{"formula": "zinc-blende gallium bismuthide", "xc": "MACE-MPA-0 (machine-learned potential)", "volume per atom [A^3/atom]": 32.5}